First-principles data

[DD-PBE0 on HSE06 geometries] α-quartz SiO2 (P3221), interstitial Li complexed with a Zr-on-Si substitution, charge 0, spin 1/2, about C2 symmetry, nucleus: O with 2 Si at 1.61 Å, 3.39 Å from the atom with the most spin, mean of 2 alike: a_iso(¹⁷O) = -14.8 MHz, anisotropic ¹⁷O hyperfine coupling constant b (A∥ = a + 2b) = -1.03 MHz, eQV_zz/h at the ¹⁷O nucleus = -5.61 MHz, Voronoi spin population of the atom = 0.025 electrons
[r2SCAN with half a core hole] amorphous ternary oxide containing gallium and zinc in a mole ratio of 1 to 2, O atom (neighbours Ga at 1.88 Å (which has 5 O), Zn at 1.97 Å (4 O), Zn at 1.98 Å (3 O), Zn at 1.98 Å (3 O); 2.61 Å from the defect) at an O vacancy (charge 0; the missing O was bonded to 1 Ga and 2 Zn; nearest metals Ga at 1.5 Å, Zn at 1.5 Å, Zn at 2.1 Å, Ga at 3.2 Å and Zn at 3.4 Å) (remark: such values missed their lab check; a learned potential made the glass): O K-edge NEXAFS onset shift referenced to the same atom without the defect = -1.38 eV, ΔE_centroid (O K-edge XAS, relative to the same atom without the defect) = -0.05 eV